PBEsol predicts that a (101)-oriented film of Sc3Ru2Pt (parent-cubic {310} orientation, with a thickness of about 12 Å) has an E_vac − EF of 3.4 eV.